At the transition-state theory on optB88-vdW//r2SCAN+rVV10 level, the reaction PhCOOH → C7H5O2* + H* (by O-H scission, with the H going to the surface's N; PhCOOH = benzoic acid) on bare TiN(100) (1.16 nm² cell, gas at 10 Pa) (remark: r2SCAN+rVV10 missed its lab check on sticking probabilities; a structure isn't fully relaxed; the path was followed in a higher electronic state; the product can fall back, so it assumes a further step that takes 1 s) shows a log10 of the net rate per site in s⁻¹, ignoring competing reactions (150 °C) of 4.1, a log10 of the net rate per site in s⁻¹, ignoring competing reactions (250 °C) of 3.5, a log10 of the net rate per site in s⁻¹, ignoring competing reactions (350 °C) of 1.7 and a log10 of the net rate per site in s⁻¹, ignoring competing reactions (450 °C) of -0.5. According to transition-state theory on optB88-vdW//r2SCAN+rVV10, the reaction N-H* + AlMe3 → N-AlMe2* + CH4 (AlMe3 = trimethylaluminium) on amorphous Si3N4 with 4.3×10¹⁴ cm⁻² NH2 and 4.3×10¹⁴ cm⁻² NH (1.16 nm² supercell, gas pressure 10 Pa) (remark: r2SCAN+rVV10 missed its lab check on sticking probabilities; its edge-sharing tetrahedra may be unusually reactive; one patch of a glass that a learned potential made; the slab has a lower form) has a log10 of the net rate per site in s⁻¹, ignoring competing reactions (150 °C) of 1.9, a log10 of the net rate per site in s⁻¹, ignoring competing reactions (250 °C) of 3.5, a log10 of the net rate per site in s⁻¹, ignoring competing reactions (350 °C) of 2.9 and a log10 of the net rate per site in s⁻¹, ignoring competing reactions (450 °C) of 2.3. At the transition-state theory on optB88-vdW//r2SCAN+rVV10 level, the reaction C2H5S* → C2H4 + SH* at a full inhibitor layer of diethyl sulfide (bound by Et2S → C2H5S* + C2H5*; 2.7 per nm²) on pristine W(110) (1.48 nm² supercell) (remark: r2SCAN+rVV10 missed its lab check on layers' densities and losses; a higher saddle may lie on the way; the loss may only thin the layer; with estimated vibrations) shows a log10 of the net rate per site in s⁻¹, ignoring competing reactions (150 °C) of -2.8, a log10 of the net rate per site in s⁻¹, ignoring competing reactions (250 °C) of 0.4, a log10 of the net rate per site in s⁻¹, ignoring competing reactions (350 °C) of 2.5 and a log10 of the net rate per site in s⁻¹, ignoring competing reactions (450 °C) of 4.0. According to transition-state theory on optB88-vdW//r2SCAN+rVV10, the reaction O-H* + Hf(MeCp)2Me(OMe) → O-Hf(MeCp)2Me* + MeOH (Hf(MeCp)2Me(OMe) = methoxo(methyl)bis(methylcyclopentadienyl)hafnium) at a full inhibitor layer of butylphosphonic acid (bound by BuPO3H2 + OH* → PC4H10O3* + H2O; 3.3 per nm²), less one molecule per cell, on a-HfO2 (6.7 OH/nm²) (1.19 nm² supercell, gas pressure 10 Pa) (remark: not checked against measurements; a product has no bond to the surface, and might desorb; from a constrained structure, not a true saddle; one patch of a glass that a learned potential made; with estimated vibrations) has a log10 of the net rate per site in s⁻¹, ignoring competing reactions (150 °C) of -0.9, a log10 of the net rate per site in s⁻¹, ignoring competing reactions (250 °C) of 0.2 and a log10 of the net rate per site in s⁻¹, ignoring competing reactions (350 °C) of -0.5.